Crystal & Space group & System & observed & Theory & Remark & Result \\
\hline
CdI2-type SnSe2 & - & - & - & r2SCAN+rVV10 & - & magnetic moment per atom 0.00 μ_B/atom \\
V2FeAl & F-43m & - & - & r2SCAN & - & atomic volume 13.1 Å³ per atom \\
MgSiO3 & C2/m, #12 & - & MgSiO3 (orthorhombic perovskite, Pnma): shear modulus 184 GPa; MgSiO3 (phase not stated): Young's modulus 90 GPa (ceramic) & r2SCAN & - & shear modulus of elasticity 93 GPa; elastic modulus (E) 229 GPa \\
strontium yttrium cobalt oxide Sr2YCoO5 & P4/mmm, #123 & - & - & r2SCAN+U & - & atomic volume 13.6 Å³ per atom \\
nickel palladium boride Ni2Pd16B3 & C2/m, #12 & (001) surface & - & r2SCAN & - & work function Φ 4.89 eV \\
CuSeS3 & P-1, #2 & - & - & r2SCAN+rVV10 & - & density ρ 3.74 g/cm^3; E_compound − E_competing phases 25 meV per atom; cohesive energy per atom 3.32 eV per atom; DOS at the Fermi level 0.26 per eV per atom \\
Fe3H9S2O15 & P1, #1 & - & - & r2SCAN+U & - & atomic volume 9.2 Å³ per atom \\
YFeScCrN4 & Cm & - & - & r2SCAN & - & density ρ 5.68 g/cm^3; cohesive energy per atom 5.67 eV per atom \\
KNa2ScAl2V8Si14O46 & P1, #1 & - & - & r2SCAN+U+rVV10 & the magnetic order is undecided & max. atomic moment 1.54 Bohr magnetons; magnetization 0.04 T; energy change from FM to the most stable non-FM ordering -7 meV per magnetic atom \\
nickel oxide NiO2 & P42/mnm, #136 & - & - & r2SCAN & - & atomic volume 8.7 Å³ per atom \\
lithium calcium nickel nitride LiCa2NiN2 & P42/mnm, #136 & - & - & r2SCAN & - & bulk modulus B 83 GPa \\
ZnGaAsPo & P3m1 & - & - & HSE06 with spin-orbit coupling & - & bandgap calculated using HSE06 with SOC 0.00 eV \\
Ba2LaTc2O6N & I4/mmm, #139 & - & - & r2SCAN & - & max. atomic moment 1.26 Bohr magnetons; magnetization 0.00 T; energy change from FM to the most stable non-FM ordering -237 meV per magnetic atom \\
thallium bismuth telluride Tl9BiTe6 & I4/m, #87 & - & - & the RPA on the volume (on r2SCAN's orbitals) & - & V_RPA 32.40 Å³ per atom \\
V2Mn3Ge & Cmmm & - & - & r2SCAN+DMFT at 600 K with a fixed double counting & - & minimum of the magnetic-ion character at the VBM and at the CBM (DMFT, 0 if gapless or if the gap is set by a wide band) 0.00 % \\
CoGa2 & P4/mmm & - & - & r2SCAN & the magnetic order is undecided & max. atomic moment 0.13 Bohr magnetons; magnetization 0.04 T; absolute spin polarisation at the Fermi level 5 %; energy change from FM to the most stable non-FM ordering 1 meV per magnetic atom \\